Crystal & Symmetry & System & Method & Remark & Result \\
\hline
Cs8NaLi3Ge12As4 & R3 & - & HSE06 hybrid DFT & - & magnetic moment per atom 0.0 μB per atom \\
Ta$_{3}$WS$_{8}$ & No. 40 & - & r2SCAN+rVV10 & the magnetic order is undecided & maximum local magnetic moment 0.30 Bohr magnetons; saturation magnetization 0.00 T; absolute spin polarisation at the Fermi level 18 %; energy of the lowest non-ferromagnetic order relative to the ferromagnetic state -1 meV per magnetic atom \\
KNaBa$_{7}$Al$_{12}$O$_{24}$Te & No. 6 & - & r2SCAN meta-GGA & - & magnetic moment per atom 0.0 μB per atom \\
Ta3WNi2N & P4mm & - & r2SCAN meta-GGA & - & bulk modulus 264 GPa \\
tin sesquiselenide & No. 12 & - & r2SCAN+rVV10 & - & bulk modulus 26 GPa \\
K$_{2}$SeS$_{4}$ & No. 12 & - & HSE06+D3 & - & formation energy -0.7 eV/atom \\
GeSi & R-3m & - & the study of doping limits (r2SCAN, against HSE06's band edges) & - & n-type doping limit (E$_{CBM}$ − E$_{F}$) -0.67 eV; p-type Fermi-level pinning energy above the valence-band maximum -1.68 eV \\
ThP2S6 & P42/m & - & r2SCAN+rVV10 & - & formation energy -1.0 eV/atom \\
Pb$_{2}$ZnSi$_{2}$O$_{7}$ & No. 136 & - & r2SCAN meta-GGA & - & shear modulus G 28 GPa; elastic modulus (E) 77 GPa \\
NiPd & No. 166 & - & r2SCAN meta-GGA & - & maximum local magnetic moment 0.95 Bohr magnetons; saturation magnetization 0.51 T; absolute spin polarisation at the Fermi level 73 %; energy of the lowest non-ferromagnetic order relative to the ferromagnetic state 10 meV per magnetic atom \\
YBiV$_{2}$O$_{8}$ & No. 119 & - & r2SCAN meta-GGA & - & bulk modulus 131 GPa \\
V2W2O11 & R-3m & (0001) surface & band alignment in G0W0 (on r2SCAN's bands) & - & E$_{vac}$ − E$_{VBM}$ at the G0W0 level 9.76 eV; one-shot GW electron affinity at the most stable facet 7.03 eV \\
Cs$_{3}$Cu$_{6}$Ti$_{2}$ReTe$_{4}$Se$_{8}$ & No. 1 & - & r2SCAN meta-GGA & - & cell volume per atom 32 A^3/atom \\
CsTlTi$_{2}$O$_{5}$ & No. 8 & Al substitutional on Ti & r2SCAN, against HSE06's band edges & - & energy of the defect's acceptor level (E$_{VBM}$ = 0) 1.31 eV; trap depth of the deepest defect level, relative to the nearest band edge 1.31 eV \\
ScIrTe & No. 216 & - & HSE06 hybrid DFT & - & calculated smallest direct gap 0.12 eV; calculated band-gap energy (incl. SOC) 0.00 eV \\
Sc4TiTaC5 & C2 & (001) surface & r2SCAN meta-GGA & - & electron work function 2.4 eV \\
double perovskite Ba$_{2}$ScNbO$_{6}$ & - & - & HSE06 hybrid DFT & - & calculated smallest direct gap 4.23 eV \\
Li$_{2}$Al$_{2}$W$_{3}$TeO$_{16}$ & No. 35 & - & r2SCAN meta-GGA & - & shear modulus G 102 GPa; elastic modulus (E) 257 GPa \\
Rh$_{2}$InPb$_{3}$ & No. 42 & - & r2SCAN meta-GGA & - & crystallographic density D$_{x}$ 12.14 g cm⁻³; decomposition energy (negative if stable) 64 meV/atom; E$_{coh}$ 3.80 eV/atom; total density of states (TDOS) at E$_{F}$ 0.58 per eV per atom \\
europium(II) bromide & No. 205 & - & r2SCAN+rVV10 & the magnetic order is undecided & magnetic moment per atom 2.3 μB per atom \\
Ba2CdSeO6 & Fm-3m & - & r2SCAN meta-GGA & - & cell volume per atom 14 A^3/atom \\
In$_{2}$SiO$_{5}$ & No. 14 & - & r2SCAN meta-GGA & - & cell volume per atom 12 A^3/atom \\
CuAl$_{2}$PN$_{4}$ & No. 31 & - & r2SCAN meta-GGA & - & r2SCAN electronic dielectric constant 4.94 \\
Hf$_{2}$C & No. 136 & (110) face & r2SCAN meta-GGA & - & electron work function 3.5 eV \\
Li2Mg3W5N10 & Cmcm & - & r2SCAN meta-GGA & - & crystallographic density D$_{x}$ 9.88 g cm⁻³; decomposition energy (negative if stable) -16 meV/atom; E$_{coh}$ 5.78 eV/atom; total density of states (TDOS) at E$_{F}$ 0.17 per eV per atom \\
La$_{17}$ScZn$_{18}$Si$_{18}$ & No. 189 & - & r2SCAN meta-GGA & - & cell volume per atom 22 A^3/atom \\
Be$_{2}$B$_{5}$C$_{5}$ & No. 11 & - & r2SCAN meta-GGA & - & magnetic moment per atom 0.0 μB per atom \\
yttrium oxycyanamide & No. 164 & - & GW (G0W0 from r2SCAN) & - & calculated electronic band gap 5.9 eV \\
CaHf$_{3}$N$_{4}$ & No. 166 & - & r2SCAN meta-GGA & - & crystallographic density D$_{x}$ 10.72 g cm⁻³; decomposition energy (negative if stable) 12 meV/atom; E$_{coh}$ 6.90 eV/atom; total density of states (TDOS) at E$_{F}$ 0.19 per eV per atom \\
ZnBe$_{4}$O$_{5}$ & No. 82 & - & r2SCAN meta-GGA & - & crystallographic density D$_{x}$ 3.93 g cm⁻³; decomposition energy (negative if stable) 58 meV/atom; E$_{coh}$ 5.74 eV/atom \\
Cu$_{3}$ZnAl$_{2}$Si$_{5}$AsP$_{12}$ & No. 82 & - & r2SCAN meta-GGA & - & r2SCAN electronic dielectric constant 11.53 \\
La$_{3}$BiN & No. 63 & - & r2SCAN+rVV10 & - & formation energy -1.2 eV/atom \\